According to r²SCAN+rVV10, tetragonal Cu₂KSe₂ (I4/mmm) has a net magnetic moment μ of 0.0 μB/atom.

According to G0W0 from r²SCAN, with spin-orbit coupling where it matters, at 300 K, rhombohedral Mg₂SeS (R-3m) has a G0W0 hole density-of-states effective mass of 0.99 m_e.